Calculated properties

| formula | space group | system | method | remark | net magnetic moment μ [μB per atom] |
|---|---|---|---|---|---|
| HfVS4 | P2/c, monoclinic | ultrathin sheet, 2L | r2SCAN+rVV10 | - | 0.17 |
| Na2FeZnAs2 | P-4m2, tetragonal | - | DFT-PBE | not the ground state | 0.51 |
| SmOCl(1 0 0) surface | P4/nmm, tetragonal | d_slab = 3.9 Å | DFT-r2SCAN | - | 1.67 |
| NiPO3 | C2/m, monoclinic | ultrathin sheet, 2L | DFT (LDA) | not the ground state | 0.40 |
| VSnS4 | C2/m | sheet, 2 layers | DFT-PBEsol | - | 0.11 |
| γ-Fe(0 0 1) surface | - | d_slab = 7.0 Å | DFT-PBE | not the ground state | 2.55 |
| hcp Co | P63/mmc | (10-10) surface, 12.8 Å film | DFT-PBEsol | - | 1.65 |
| IrCoCdSi | P4mm, tetragonal | - | DFT (LDA) | - | 0.00 |